triclinic C10H10N2O4 (P-1)
functional: r2SCAN+rVV10
electron effective mass m*: 4.60 mₑ

LaCr2AmO6 (Pmc21)
functional: r2SCAN+U
electron effective mass m*: 17.00 mₑ

cubic Cs2Po (Fm-3m)
functional: r2SCAN+rVV10
electron effective mass m*: 0.31 mₑ

rhombohedral HoInSe2 (R-3m)
functional: r2SCAN+rVV10
electron effective mass m*: 0.72 mₑ